LiNbTe₂ (space group P6₃/mmc), vanadium substituting for Nb, substitution level 1/8 by DFT-LDA (remark: doubtful: it includes the strain energy of another functional's geometry) => ΔE_sub 0.8 eV
B1 hafnium(III) nitride, Re_Hf defect, substitution level 1/16 by hybrid DFT (HSE06) => ΔE_sub 4.6 eV
hafnium trisulphide (space group P2₁/m), Zr_Hf defect, substitution level 1/12 by HSE06+D3(BJ) (remark: doubtful: it includes the strain energy of another functional's geometry) => ΔE_sub -0.1 eV
HfCr₂Al₅ (space group C2/m), Nb_Hf defect, substitution level 1/4 by MACE-MPA-0 (machine-learned potential) => ΔE_sub 0.3 eV